Calculated properties

LAK on r²SCAN geometries gives an In atom (bonded to 6 O; to 5 O without the defect; 3.33 Å from the defect) at an O vacancy with one H 3.1 Å away (charge -1; as H on metal; the missing O was bonded to 1 Ga and 2 Zn; the metals nearest to the vacant site are Zn at 1.6 Å, Ga at 1.6 Å, Zn at 2.2 Å, Zn at 2.6 Å and In at 3.3 Å) in In-Ga-Zn oxide (amorphous, 2:1:1 metal atomic ratio) (remark: such values missed their lab check, which had only other elements; a learned potential made the glass; the structure isn't a minimum in HSE06; it may ionize in a larger cell; metals trap two of the electrons, and in HSE06 such forms are almost never as stable as charge +1; the sign means little, as η is near 1) a C_Q(¹¹⁵In) of -169 MHz. DFT-r2SCAN gives an O atom (bonded to 4 Zn; 3.46 Å from the defect) at interstitial H (charge -1; as H on metal; nearest metals Zn at 1.6 Å, Ga at 2.2 Å, Ga at 2.6 Å, Ga at 3.0 Å and Zn at 3.1 Å) in In-Ga-Zn oxide (amorphous, 1:1:4 metal atomic ratio) (remark: such values missed their lab check; a learned potential made the glass; usually not the lowest form at this charge; includes a lasting rearrangement of the glass) a ¹⁷O quadrupolar coupling constant C_Q of 1.40 MHz and a quadrupolar asymmetry of 0.42. HSE06 on r²SCAN+rVV10 geometries gives wurtzite GaN with 4.17% Li and 4.17% Nb on the cation sublattice (fully relaxed, one Ga44Li2Nb2N48 SQS, uniform switching through the layered hexagonal (P6_3/mmc) structure) a calculated bandgap energy (at the transition state) of 2.59 eV. rev-vdW-DF2 gives the reaction SiF2N(CH3)2* → SiFN(CH3)2* + F* on Mo/Si-terminated tetragonal MoSi2(110) (remark: this method missed its lab check) an activation barrier relative to the adsorbed reactant of 1.13 eV. rev-vdW-DF2 predicts that the reaction Ru(chd)(CO)* → Ru(chd)* + CO* on Ru/Si-terminated CsCl-type RuSi(110) precovered with 14.4 Si per nm² (0.97 nm² cell, chd: 1,3-cyclohexadiene) (remark: this method puts whole depositions too far uphill; the surface itself rearranges; an adsorbed state may be short-lived) has a reaction energy for separately adsorbed reactants and products of 0.36 eV. r²SCAN+rVV10 gives an MFM capacitor at V = 0 (film: Pca21 Hf0.5Zr0.5O2 (001), both electrodes: Mo (110)) (film of 8 cation layers, cation-ordered alloy, lattice-matched bcc Mo, sharp interfaces and one domain, cubic fluorite as the P = 0 reference, first metal plane of the top electrode made of Pt, P down, away from the top interface) (remark: not checked against measurements; an electrode reconstructed) a shift of the top interface's electron barrier from the unmodified interface's of 0.64 eV. LAK ΔSCF on r²SCAN geometries predicts that an O atom (of a hydroxyl; neighbours In at 2.10 Å (which has 5 O), In at 2.27 Å (6 O); H at 0.981 Å; 0.98 Å from the defect) at interstitial H (charge +1; as a hydroxyl; nearest metals In at 2.6 Å, In at 2.6 Å, In at 2.6 Å, In at 2.7 Å and In at 2.8 Å) in amorphous-phase In2O3 (remark: a learned potential made the glass; without the cell's charged background, about 0.2 eV higher per unit of positive charge) has an O 1s core-level binding energy shift relative to the O average in the defect-free film of 1.42 eV. DFT-r2SCAN predicts that the defect pair of chlorine and off-center fluorine, each replacing one molybdenum atom, in Mo [Im-3m, no. 229] (supercell of 108 sites, pair distance 2.53 Å, ideal sites 3.15 Å apart, no shared host neighbours, F with 4 neighbouring Mo) (remark: this method missed its lab check on indium's pairs in Cu and Ag; may include binding to the vacancy beside F; the interaction reaches far, so further shells and periodic images may matter) has a binding energy (positive for attraction) of 1.172 eV. PBEsol on HSE06 geometries gives a La–Zn defect pair (La(Al)–Zn(Al)) in alpha-Al2O3 (charge 0, spin 1/2, about C1 symmetry, nucleus: Al with 6 O at 1.80 to 1.98 Å, 1.97 Å from the atom with the most spin) (remark: the isotropic part lacks core polarization) an isotropic component of the aluminum-27 hyperfine interaction of -12.3 MHz and an axial part b of the aluminum-27 hyperfine interaction (A∥ = A_iso + 2b) of 0.66 MHz. r²SCAN with semicore states predicts that an In atom (bonded to 5 O at 2.04 to 2.30 Å) in amorphous indium gallium oxide with an atomic In:Ga ratio of 3:1 (quenched structure 8, no defects) (remark: such values missed their lab check, which had only other elements; a learned potential made the glass) has a C_Q(¹¹⁵In) of -342 MHz. HSE06 at r²SCAN's lattice gives an Al–Na defect pair (Al(Zn)–Na(Zn)) in B4 OZn (charge 0, C1 symmetry, local vibrational mode: the 3rd highest of 7) (remark: its lab check passed, but had no case like this) a harmonic frequency of 682 cm⁻¹. PBE0-D3(BJ)//ωB97X-D3(BJ) gives the reactant complex of the gas-phase ligand exchange GaH(C2H5)2 + BH3 → GaH2(C2H5) + BH2CH2CH3 (singlet) (remark: not checked against measurements) a relative enthalpy at 298 K (vs. separated reactants) of -164.9 kJ/mol. r²SCAN ΔSCF on r²SCAN+rVV10 geometries predicts that a C atom (bonded to 3 H and C) of intact adsorbed EtSH on bare (110)-oriented tantalum surface (surface coverage 0.81 nm⁻²) (remark: its lab check passed, but had no case like this; at best metastable, as a reacted form is lower; a charge-transfer final state, so the main line may lie higher) has an E_B(C 1s) (E_F = 0, calibrated to one experimental line) of 285.17 eV. r²SCAN molecular dynamics gives one impact of a neutral 25 eV Ar atom on Si(100)-(2×1) bearing one H on each dimer atom, 6.8 per nm² of these then exchanged for Cl (incidence ⊥ surface, Cl 1.95 Å off the incident axis at height 1.9 Å, Si 1.23 Å off it at depth 2.5 Å, slab T = 0 K, depth from the top host atom (+ below, − above)) (remark: one trajectory, not a mean) a projectile KE after 670.3 fs of 0.85 eV. r²SCAN ΔSCF on HSE06 geometries predicts that an O atom (bonded to 1 C at 1.41 Å and 1 Si at 1.64 Å with an angle of 133°; bonded to the added C; 0.3 Å into the amorphous SiO2 from the interface) at C on Si's site (charge 0; 0.9 Å into the 4H-SiC from the interface) in a stack of nitrided SiO2 on 4H-SiC(11-20) (remark: atoms' shifts narrowly missed their lab check; one small model of the interface) has an O 1s binding energy shift relative to the average inside the defect-free amorphous SiO2 of -0.39 eV. RPBE on rescaled r²SCAN geometries gives interstitial N in Ti5Si3 [P63/mcm] (under 1 bar of N2, if no compound forms) (remark: not checked against measurements; beyond the dilute limit, so only a formal value) a common logarithm of the equilibrium N-to-host atom ratio in solid solution at 100 °C of 36.9, a common logarithm of the equilibrium N-to-host atom ratio in solid solution at 400 °C of 18.1 and a common logarithm of the equilibrium N-to-host atom ratio in solid solution at 800 °C of 9.5. harmonic transition-state theory on r²SCAN+rVV10//rev-vdW-DF2 gives the reaction NiCl2* → NiCl* + Cl* on Si-terminated NiSi2(111) precovered with 15.6 Si per nm² (1.15 nm² cell) (remark: the same calculation in rev-vdW-DF2 missed its lab check on clean surfaces' barriers) a base-10 logarithm of the reactive sticking coefficient at 300 °C of 0.0. binary-encounter-Bethe (BEB) theory on G0W0 levels//ωB97X-D3(BJ) gives gaseous SiEtCl (name: chloro(ethyl)silicon) (remark: not checked against measurements) an electron energy E_max at peak ionization cross section of 66 eV. DFT-r2SCAN predicts that a N–Si defect pair (N(P)–Si(Ga)) in zinc-blende GaP (global-minimum configuration found for each charge state) (remark: not checked against measurements) has an acceptor level (0/-) above E_v of 1.59 eV, a dε(0/-1)/dP, referenced to the VBM of 27 meV/GPa and a pressure dependence of the (0/-1) level depth below E_C, d(E_C − E_T)/dP of -46 meV/GPa. rev-vdW-DF2 gives AlCl3I on Al/Cu-terminated θ-CuAl2(101) (remark: some starts fell apart, so it may be short-lived) a d_min(Al–Cu), adsorbate Al to surface Cu of 2.40 angstrom, a d_min(Al_ads-Al_surf) of 3.12 angstrom, a d_min(Cl–Al), adsorbate Cl to surface Al of 2.33 angstrom, a d_min(I–Al), adsorbate I to surface Al of 2.66 angstrom, a maximum Al–Cl bond distance in the adsorbate of 2.51 angstrom and an adsorbate Al–I bond length of 2.92 angstrom. DFT-r2SCAN gives diffusion of the pair of substitutional P and a vacancy on Si sites along the (011) twin boundary in MnP-type NiSi (remark: not checked against measurements) a ΔE_seg (reference: same defect in bulk NiSi, negative = segregation favored) of -0.28 eV. r²SCAN molecular dynamics gives one impact of a neutral 75 eV Ar atom on rearranged form of bare β-Si3N4(0001) (incident along the normal, aimed at a point 0.1 Å from the highest Si atom, on a line that passes 0.10 Å from Si 0.6 Å below the top and 1.66 Å from N at the top, slab at 0 K, depths below the host's highest atom, negative above it) (remark: one trajectory, not a mean) a projectile KE after 34.6 fs of 0.63 eV, a projectile KE after 61 fs of 1.34 eV, a projectile KE after 84.7 fs of 1.56 eV, a projectile KE after 108.2 fs of 1.70 eV and a projectile KE after 130.5 fs of 1.74 eV. HSE06 on r²SCAN geometries predicts that a Zn atom (bonded to 5 O; 2.36 Å from the defect) at an O vacancy holding two H (charge +2; as one H on metal and a hydroxyl; the missing O was bonded to 2 In and 2 Zn; nearest metals Zn at 1.8 Å, In at 2.4 Å, In at 2.4 Å, Zn at 2.8 Å and Zn at 3.6 Å) in amorphous indium zinc oxide with an atomic In:Zn ratio of 1:5 (remark: such values missed their lab check; a learned potential made the glass) has a zinc-67 quadrupolar coupling C_Q of 8.9 MHz. ωB97X-D3(BJ) gives the pre-reaction complex of the gas-phase protolysis In(CH3)3 + CH3CH2OH → In(CH3CH2O)(CH3)2 + CH4 (singlet state) a length of the In–C bond that is cleaved in the reaction of 2.17 angstrom, an In-C MBO (bond broken on reaction) of 1.03, a length of the H–O bond that is cleaved in the reaction of 0.96 angstrom, a H-O MBO (bond broken on reaction) of 0.95, an In-O bond distance (bond that forms during the reaction) of 2.42 angstrom and an indium-oxygen bond order from Mayer analysis for the bond that the reaction forms of 0.19.